Calculated properties

We ran DFT-r2SCAN on LiNbTe2 (P63/mmc) and found that its electronic dielectric constant is 15.14, its lowest Γ-point optical vibrational wavenumber is 35 cm-1 and its highest Γ-point phonon frequency including LO–TO splitting is 333 cm-1.